Compound	Space group	System	Theory	Result
AcBa2ClN2	#8	no spin	r2SCAN+rVV10	density 6.27 g/cm³; cohesive energy 4.75 eV/atom
double perovskite Ba2NaO6Re	-	-	DFT (r2SCAN)	net moment 0.00 μB per atom
Li2CuSn2	I41/amd	-	r2SCAN, for the best-conducting or the mean polarisation	energy of the lowest plasmon for the best-conducting or the mean polarisation 13.47 eV
Li7B2	Cmmm	-	DFT (r2SCAN)	energy of formation -0.08 eV per atom
NbMoTe	P4/nmm	-	vdW-DF-cx	calculated band gap 0.00 eV
CaZnSn2O6	R3	-	hybrid DFT (HSE06)	calculated band gap 3.74 eV
BaNNbO2	#26	-	r2SCAN+rVV10	lowest optical vibration 93 cm⁻¹; highest vibration at Γ, with the longitudinal shift 974 cm⁻¹
ClIN2Zr2	#25	-	r2SCAN+rVV10	calculated least direct gap 1.74 eV
AuCl6Y	#5	-	r2SCAN+D4	density 3.55 g/cm³; energy above competing phases 102 meV/atom
AuF	Cmcm	-	DFT (r2SCAN)	net moment 0.00 μB per atom
CsF3	I4/mcm	-	DFT (r2SCAN)	volume 20.8 Å³ per atom
BiSbSe2Te	#11	-	r2SCAN, of the electrons alone, at long wavelengths	birefringence 1.253; refractive index 4.593